single Au atom adsorbed at the B step edge (triangular microfacet) of Os(0001) by r2SCAN+rVV10 (remark: this method missed its lab check on metal adatoms) → ΔE_ads at the bottom of the step, from the free atom (negative for exothermic adsorption) -4.224 eV